Computed values

Task: estimate the r2SCAN+rVV10 result for wurtzite Al<sub>0.75</sub>Sc<sub>0.25</sub>N in which Ca replaces 6.25% of the cations and 2.08% of the N sites are left vacant for charge compensation (zero external stress, single Al<sub>33</sub>Sc<sub>12</sub>Ca<sub>3</sub>N<sub>47</sub> SQS cell, concerted ferroelectric switching via layered hexagonal geometry).
Answer: average anion displacement relative to the cations 0.979 Å and average effective charge carried by an anion during switching -3.05 e

Q: What does r2SCAN+rVV10 give for polar orthorhombic (Pca21) HfO2 with Ce on 6.25% of the cation sites ((111) film at -2% biaxial strain, one quasi-random Hf30Ce2O64 cell, uniform polarization reversal with oxygen crossing the cation planes, through Pbcm)?
A: The average anion displacement relative to the cations is 0.676 Å and the average effective charge carried by an anion during switching is -2.05 e.

Task: estimate the r2SCAN+rVV10 result for Pca2₁ HfO<sub>2</sub> with Y on 3.12% and Ta on 3.12% of the cation sites (zero stress, single Hf<sub>30</sub>YTaO<sub>64</sub> SQS, homogeneous polarization switching via Pbcm, O ions crossing the cation planes).
Answer: average anion displacement relative to the cations 0.690 Å and average effective charge carried by an anion during switching -2.04 e

Task: estimate the r2SCAN+rVV10 result for wurtzite GaN in which Be replaces 18.8% of the cations and 6.25% of the N sites are left vacant for charge compensation (zero external stress, single Ga<sub>39</sub>Be<sub>9</sub>N<sub>45</sub> SQS cell, concerted ferroelectric switching via layered hexagonal geometry).
Answer: average anion displacement relative to the cations 1.241 Å and average effective charge carried by an anion during switching -2.93 e

Q: What does r2SCAN+rVV10 give for Mg-substituted polar orthorhombic ZrO<sub>2</sub> with Mg on 3.12% of cation sites and 1.56% of the O sites vacant to compensate it ((111) thin film, in-plane biaxial strain +3%, one Zr<sub>31</sub>MgO<sub>63</sub> quasirandom supercell, homogeneous ferroelectric switching along the polar/spacer layer-exchange path) (remark: the polar phase is strongly distorted)?
A: The average anion displacement relative to the cations is 0.431 Å and the average effective charge carried by an anion during switching is -1.96 e.

Q: What does r2SCAN+rVV10 give for wurtzite AlN with In on 33.3% of the cation sites ((0001) film at +3% biaxial strain, one quasi-random Al32In16N48 cell, uniform polarization reversal through the layered hexagonal structure)?
A: The average anion displacement relative to the cations is 1.136 Å and the average effective charge carried by an anion during switching is -3.06 e.

Task: estimate the r2SCAN+rVV10 result for lanthanum-doped wurtzite Al<sub>0.67</sub>Sc<sub>0.33</sub>N (8.33% of cation sites) (zero external stress, single Al<sub>28</sub>Sc<sub>16</sub>La<sub>4</sub>N<sub>48</sub> SQS cell, concerted ferroelectric switching via layered hexagonal geometry).
Answer: average anion displacement relative to the cations 1.064 Å and average effective charge carried by an anion during switching -2.99 e

Q: What does r2SCAN+rVV10 give for polar orthorhombic ZrO<sub>2</sub> (space group 29) with a cation-site Te fraction of 12.5% (zero stress, single Zr<sub>28</sub>Te<sub>4</sub>O<sub>64</sub> SQS, homogeneous polarization switching via Pbcm, O ions crossing the cation planes)?
A: The average anion displacement relative to the cations is 0.738 Å and the average effective charge carried by an anion during switching is -2.16 e.